PdPtGe₂ (palladium platinum germanide) [Pmn2₁] by rSCAN (remark: doubtful: it includes the strain energy of another functional's geometry) → formation energy referenced to the Pnma phases of PtGe and PdGe -13.63 meV/atom